Calculations on the reaction HfCl4 → HfCl3* + Cl* at a full inhibitor layer of butylamine (bound by BuNH2 → C4H10N* + ½ H2; 6.1 per nm²) on bare Cu(111) surface (1.48 nm² cell, gas at 10 Pa) with transition-state theory on rev-vdW-DF2//r2SCAN+rVV10 (remark: not checked against measurements; a product has no bond to the surface, and might desorb; an inhibitor lifts off the surface, over an unknown barrier; from a constrained structure, not a true saddle; includes a rearrangement of the surface; the inhibitors move aside, over an unknown barrier; the top may be a constrained point on the way into the layer; with estimated vibrations) yield a log10 of the reverse rate constant in s⁻¹ (250 °C) of -4.4.
With transition-state theory on rev-vdW-DF2//r2SCAN+rVV10, we obtain for the reaction Co(CO)2* + H2 → Co(CO)(H2)* + CO on TiN(111), with a full layer of O in the places of the next N, and H on one O in three, carrying the product of O-H* + CoCp(CO)2 → O-Co(CO)2* + CpH (0.93 nm² cell, gas at 10 Pa) (remark: not checked against measurements; the precursor's own reaction is doubtful) a log10 of the reverse rate constant in s⁻¹ (250 °C) of 11.6, a Arrhenius activation energy of desorption of the gaseous product (250 °C) of 0.19 eV, a log10 of the rate constant of desorption of the gaseous product in s⁻¹ (250 °C) of 12.5 and a log10 of the reaction probability per collision (250 °C) of -11.3.
Calculations on the reaction Mo(PhEt)2 → C16H19Mo* + H* (by C-H scission; Mo(PhEt)2 = bis(ethylbenzene)molybdenum) on bare Co(0001) (1.47 nm² cell, gas at 10 Pa) with transition-state theory on rev-vdW-DF2//r2SCAN+rVV10 (remark: this method missed its lab check on sticking probabilities; a higher saddle may lie on the way; a lower path may exist; with estimated vibrations) yield a log10 of the reverse rate constant in s⁻¹ (250 °C) of 5.5.
With transition-state theory on optB88-vdW//r2SCAN+rVV10, we obtain for the reaction MoCl5 → MoCl4* + Cl* at a full inhibitor layer of aniline (bound by aniline + OH* → C6H6N* + H2O; 4.9 per nm²), less one molecule per cell, on hydroxylated (0001) surface of wurtzite ZnO with 5.6 bridging OH groups per nm² (1.44 nm² cell, gas at 10 Pa) (remark: not checked against measurements; from a constrained structure, not a true saddle; in the adsorbed product the ligand only bridges to the surface; other bonds change too; the inhibitors move aside, over an unknown barrier; the polar slab has an unscreened field; the top may be a constrained point on the way into the layer; the top of the way in, as none of the reaction's own was located; with estimated vibrations) a log10 of the reverse rate constant in s⁻¹ (400 °C) of 9.9.
With transition-state theory on rev-vdW-DF2//r2SCAN+rVV10, we obtain for the reaction O-H* + Mo(cht)(CO)3 → O-Mo(CO)3(cht·H)* (Mo(cht)(CO)3 = tricarbonyl(cycloheptatriene)molybdenum) on hydroxylated monoclinic ZrO2(-111), with 4.5 bridging OH per nm² (1.33 nm² cell, gas at 10 Pa) (remark: this method missed its lab check on sticking probabilities; a lower, reacted state exists) a log10 of the reverse rate constant in s⁻¹ (250 °C) of 10.6.
Calculations on the reaction MoOF4 → MoF4* + O* at a full inhibitor layer of bis(dimethylamino)dimethylsilane (bound by SiMe2(NMe2)2 → SiC4H12N* + C2H6N*; 1.3 per nm²) on bare W(110) surface (1.48 nm² cell, gas at 10 Pa) with transition-state theory on optB88-vdW//r2SCAN+rVV10 (remark: not checked against measurements; from a constrained structure, not a true saddle; the top may be a constrained point on the way into the layer; with estimated vibrations) yield a log10 of the reverse rate constant in s⁻¹ (400 °C) of 2.2.
Calculations on the reaction MoCl5 → MoCl4* + Cl* at a full inhibitor layer of trimethoxy(propyl)silane (bound by Si(nPr)(OMe)3 + H* → SiC5H13O2* + CH4O; 2.5 per nm²) on amorphous HfO2 with 6.7×10¹⁴ OH/cm² (1.19 nm² cell, gas at 10 Pa) with transition-state theory on r2SCAN+rVV10 (remark: not checked against measurements; a product has no bond to the surface, and might desorb; a surface atom is drawn up, over an unknown barrier; from a constrained structure, not a true saddle; one patch of a glass that a learned potential made; with estimated vibrations) yield a log10 of the reverse rate constant in s⁻¹ (400 °C) of -10.5.
With transition-state theory on rev-vdW-DF2//r2SCAN+rVV10, we obtain for the reaction HfCl4 → HfCl4 (which only trades Cl with the surface, and is left with no bond to it) on β-Si3N4(0001) (surface coverage per nm²: 6.0 Cl, 6.0 NH) (1.50 nm² cell, gas at 10 Pa) (remark: this method missed its lab check on sticking probabilities; a product has no bond to the surface, and might desorb) a log10 of the reverse rate constant in s⁻¹ (250 °C) of -3.3.
Calculations on the reaction TiI4 → TiI3* + I* at a full inhibitor layer of aniline (bound by aniline → C6H6N* + ½ H2; 1.9 per nm²), less one molecule per cell, on bare Ru(0001) surface (1.57 nm² cell, gas at 10 Pa) with transition-state theory on r2SCAN+rVV10 (remark: not checked against measurements; an unconfirmed saddle; other bonds change too; with estimated vibrations) yield a log10 of the reverse rate constant in s⁻¹ (400 °C) of 12.0 and a log10 of the reaction probability per collision (400 °C) of 0.0.
Calculations on the reaction RuH(dmpd)* + H2 → RuH2* + Hdmpd on Si(100)-(2×1), with one H on each dimer atom, carrying the product of Si-H* + Ru(dmpd)2 → Si-Ru(dmpd)* + Hdmpd (with further changes of bonds) (1.18 nm² cell, gas at 10 Pa) with transition-state theory on r2SCAN+rVV10 (remark: not checked against measurements; a higher saddle may lie on the way; other bonds change too; the precursor's own reaction is doubtful) yield a log10 of the reverse rate constant in s⁻¹ (250 °C) of 6.1.
Calculations on the reaction [C2H5O]* + Hf(NMe2)4 → NMe2* + [C2H5O]Hf(NMe2)3 (Hf(NMe2)4 = tetrakis(dimethylamido)hafnium) at a full inhibitor layer of ethanol (bound by EtOH + OH* → C2H5O* + H2O; 5.7 per nm²), less one molecule per cell, on native cobalt oxide, modelled as wurtzite CoO(0001) with 5.7 bridging OH/nm² (1.40 nm² cell, gas at 10 Pa) with transition-state theory on r2SCAN+rVV10 (remark: not checked against measurements; from a constrained structure, not a true saddle; in the adsorbed product the ligand only bridges to the surface; other bonds change too; with estimated vibrations) yield a log10 of the reverse rate constant in s⁻¹ (250 °C) of 7.2.
With transition-state theory on r2SCAN+rVV10, we obtain for the reaction [O]* + Mo(cht)(CO)3 → [O]Mo(cht)(CO)2* + CO (Mo(cht)(CO)3 = tricarbonyl(cycloheptatriene)molybdenum) at a full inhibitor layer of acetic acid (bound by AcOH → C2H3O* + O* + ½ H2; 3.9 per nm²) on bare Mo(110) surface (1.54 nm² cell, gas at 10 Pa) (remark: not checked against measurements; a spectator ligand has slipped on or left its metal; from a constrained structure, not a true saddle; with estimated vibrations) a log10 of the reverse rate constant in s⁻¹ (250 °C) of 8.1.
Calculations on the reaction MoOCl4 → MoOCl3* + Cl* on bare cubic TaN(100), distorted (1.54 nm² cell, gas at 10 Pa) with transition-state theory on optB88-vdW//r2SCAN+rVV10 (remark: r2SCAN+rVV10 missed its lab check on sticking probabilities; a structure isn't fully relaxed; its electronic state is in doubt; other bonds change too; the ideal slab's distortion is peculiar to this cell) yield a log10 of the reverse rate constant in s⁻¹ (250 °C) of 4.4 and a log10 of the reaction probability per collision (250 °C) of 0.0.
Calculations on the reaction Ru(tmm)(CO)3 → Ru(tmm)(CO)2* + CO (Ru(tmm)(CO)3 = tricarbonyl(trimethylenemethane)ruthenium) on unpassivated a-Al2O3 slab without adsorbates (1.11 nm² cell, gas at 10 Pa) with transition-state theory on ωB97M-V//r2SCAN+rVV10 (remark: r2SCAN+rVV10 missed its lab check on sticking probabilities; one patch of a glass that a learned potential made) yield a log10 of the reverse rate constant in s⁻¹ (250 °C) of 12.9 and a log10 of the reaction probability per collision (250 °C) of -2.6.